We ran DFT (r2SCAN) on Mg4La3 (I4/mmm) and found that its formation enthalpy is -0.05 eV atom⁻¹.
We ran DFT (r2SCAN) on Au2RhMg3Y3 (P-62m) and found that its DOS(EF) is 0.95 per eV per atom.
When CrMn3Li3O8 (C2/m) is calculated with r2SCAN+U, the energy separation to the next valence band of the same spin is 0.05 eV.
We ran DFT (r2SCAN) on Zn5Ca6Si (Cmmm) and found that its CIE 1976 lightness is 79, its a* (CIELAB colour) is 0.00, its b* value is 1 and its C*ab is 1.
We ran r2SCAN+rVV10 on AcS2 (P21/c) and found that its mean atomic volume is 25.3 Å³ per atom.
We ran DFT (r2SCAN) on RuY2Ge (P21/m) and found that its bare plasma frequency ωpl is 1.83 eV, its RMS Fermi velocity is 2.51 ×10⁵ m/s, its interconnect figure of merit ρλ is 40.6 ×10⁻¹⁶ Ω m², its minimum unscreened plasma frequency is 1.37 eV, its largest principal plasma frequency is 2.15 eV and its best-axis ρλ is 32.8 ×10⁻¹⁶ Ω m².
We ran DFT (r2SCAN) on SnPt4La (F-43m) and found that its 5s-projected electron count per Sn site in the occupied bands is 1.6, its occupied Sn 5s band center relative to the Fermi level is -7.20 eV, its 5p-projected electron count per Sn site in the occupied bands is 2.4 and its occupied Sn 5p band center relative to the Fermi level is -3.82 eV.
We ran r2SCAN+rVV10 on BaAgBi (P63/mmc) and found that its formation enthalpy is -0.79 eV atom⁻¹.
We ran DFT (r2SCAN) on Os2SrLi2O7 (I4/mmm) and found that its n-type DOS effective mass is 4.5 m_e, its effective conduction band density of states (300 K) is 2.4e+20 cm^-3, its CB1–CB2 separation within the CBM spin channel is 0.00 eV, its hole effective mass is 1.5 m_e, its hole DOS effective mass is 4.6 m_e and its VB effective density of states at 300 K is 2.5e+20 cm^-3.
When PdCo2Te4 (Fd-3m) is calculated with DFT (r2SCAN), the elastic modulus c11 is 121 GPa, the elastic modulus c12 is 72.1 GPa and the elastic modulus c44 is 36.0 GPa.
When HfYP2 (R-3m) is calculated with DFT (r2SCAN), the ⟨V_Bader⟩(Y) is 14.6 Å³, the ⟨V_Bader⟩(Hf) is 13.6 Å³ and the ⟨V_Bader⟩(P) is 26.0 Å³.
We ran DFT (r2SCAN) on Hf3TaAl8 (R3m) and found that its orbital-resolved DOS at EF for Hf 5d (eV⁻¹ per Hf atom) is 0.83, its orbital-resolved DOS at EF for Ta 5d (eV⁻¹ per Ta atom) is 1.07 and its orbital-resolved DOS at EF for Al 3p (eV⁻¹ per Al atom) is 0.10.
We ran DFT (r2SCAN) on Cr21Mo2C6 (Fm-3m) and found that its mean Bader charge on molybdenum atoms is 0.10 e, its mean Bader charge on chromium atoms is 0.48 e and its mean Bader charge on carbon atoms is -1.71 e.
We ran DFT (r2SCAN) on Al2Cu3NiZr2 (P3m1) and found that its compression modulus is 144 GPa.
We ran DFT (r2SCAN) on Ga7Pt4La3 (C2/m) and found that its shear elastic modulus is 31.5 GPa, its Young's modulus is 85.7 GPa, its Poisson ratio (ν) is 0.36, its density is 10.1 g/cm³, its modulus of hydrostatic compression is 101 GPa and its elastic anisotropy (universal index) is 0.33.
When RuLaSbO (P4/nmm) is calculated with DFT (r2SCAN), the mean Bader charge on lanthanum atoms is 2.00 e, the mean Bader charge on ruthenium atoms is -0.44 e, the mean Bader charge on antimony atoms is -0.20 e and the mean Bader charge on oxygen atoms is -1.36 e.
When ReNbCe2N6 (P21/c) is calculated with DFT (r2SCAN), the bare plasma frequency ωpl is 2.62 eV, the RMS Fermi velocity is 2.49 ×10⁵ m/s, the interconnect figure of merit ρλ is 19.7 ×10⁻¹⁶ Ω m², the minimum unscreened plasma frequency is 2.36 eV, the largest principal plasma frequency is 2.77 eV and the best-axis ρλ is 17.9 ×10⁻¹⁶ Ω m².
When CoTa8 (I4/mmm) is calculated with DFT (r2SCAN), the mean Bader charge on tantalum atoms is 0.11 e and the mean Bader charge on cobalt atoms is -0.88 e.
When HfRu2Si (Cmcm) is calculated with DFT (r2SCAN), the 4d-projected electron count per Ru site in the occupied bands is 7.4, the occupied Ru 4d band center relative to the Fermi level is -2.76 eV, the 5d-projected electron count per Hf site in the occupied bands is 2.9, the occupied Hf 5d band center relative to the Fermi level is -2.86 eV, the 3p-projected electron count per Si site in the occupied bands is 2.7 and the occupied Si 3p band center relative to the Fermi level is -4.36 eV.
We ran DFT (r2SCAN) on Pd8Si2Bi (C2/m) and found that its reflectivity (450 nm) is 52 %, its reflectivity (550 nm) is 55 %, its reflectivity (633 nm) is 57 % and its reflectivity (650 nm) is 58 %.
We ran DFT (r2SCAN) on PmB3H12 (Fm-3c) and found that its distance between the nearest boron and hydrogen atoms is 1.22 angstrom and its distance between the nearest promethium and hydrogen atoms is 2.38 angstrom.
When MoMnPt14 (P4/mmm) is calculated with DFT (r2SCAN), the distance between the nearest molybdenum and platinum atoms is 2.74 angstrom, the minimum Pt–Pt interatomic distance is 2.74 angstrom and the distance between the nearest manganese and platinum atoms is 2.75 angstrom.
We ran DFT (r2SCAN) on Ga4Mg4Sr3 (Immm) and found that its mean imaginary part of the interband dielectric function from 800 to 2500 nm is 22.
When Ba3Au2Ga4 (C2/m) is calculated with DFT (r2SCAN), the minimum Ga–Ga interatomic distance is 2.49 angstrom, the distance between the nearest gold and gallium atoms is 2.60 angstrom and the distance between the nearest barium and gold atoms is 3.51 angstrom.
We ran DFT (r2SCAN) on Hf2GaGe (P21/m) and found that its resistivity × MFP, worst axis is 32.6 ×10⁻¹⁶ Ω m².
We ran r2SCAN shifted to the HSE06 gap on Nb4Ca3O12F2 (R-3m) and found that its refractive index extrapolated to infinite wavelength is 2.08, its ε∞ is 4.32, its index of refraction at 589 nm is 2.15, its static electronic birefringence is 0.071, its 589 nm birefringence is 0.084 and its Abbe number Vd is 22.
When AlIn2NaF6 (Fm-3m) is calculated with DFT (r2SCAN), the me* is 0.47 m_e.
When Mg2PdGa2 (C2/m) is calculated with DFT (r2SCAN), the imaginary part of the interband dielectric function at 3 eV is 12 and the imaginary part of the interband dielectric function at 5 eV is 3.8.
We ran DFT (r2SCAN) on GaCo2YC (Cmcm) (remark: metallic, and in good metals electrons carry most of the heat) and found that its bulk-to-shear modulus ratio is 1.94, its longitudinal elastic wave velocity (vl) is 5.81 km s⁻¹, its transverse sound velocity is 3.21 km s⁻¹, its average sound speed v_avg is 3.57 km s⁻¹, its T_Debye is 445 K and its glass limit of κ_lat is 1.2 W/m·K.
We ran r2SCAN+U on CoBa2O4 (Cmcm) and found that its n-type DOS effective mass is 6.9 m_e, its effective conduction band density of states (300 K) is 4.6e+20 cm^-3, its CB1–CB2 separation within the CBM spin channel is 0.02 eV, its hole DOS effective mass is 23 m_e, its VB effective density of states at 300 K is 2.8e+21 cm^-3 and its energy separation to the next valence band of the same spin is 0.00 eV.
We ran r2SCAN+rVV10 on C22H24CoN4O8 (P-1) and found that its distance between the nearest hydrogen and oxygen atoms is 0.97 angstrom, its distance between the nearest hydrogen and carbon atoms is 1.08 angstrom, its distance between the nearest carbon and oxygen atoms is 1.25 angstrom, its distance between the nearest nitrogen and carbon atoms is 1.31 angstrom and its distance between the nearest nitrogen and cobalt atoms is 2.10 angstrom.
We ran r2SCAN+rVV10 on Rb5KO3 (P2/m) and found that its me* is 0.38 m_e.